Computed values

monoclinic AgPt2Se4 in P2/m, No. 10
functional: r²SCAN
atomic volume: 22.4 Å³ per atom